compound & space group & case & theory & remark & surface energy [J/m²] \\
\hline
Sc4AlInN6 & Cmmm & (010) surface, 6.7 Å film & LDA (VWN) & doubtful: it includes the strain energy of another functional's geometry & 1.3 \\